SrW<sub>2</sub>O<sub>6</sub> [P-31m]; GGA-PBEsol (remark: without LO-TO splitting); highest Γ-point phonon frequency 626 cm⁻¹
orthorhombic beryllium silicon nitride [Pna2<sub>1</sub>], biaxially strained by +1.5% in the (001) plane, cell otherwise fixed; HSEsol; calculated E<sub>g</sub> (direct) 6.593 eV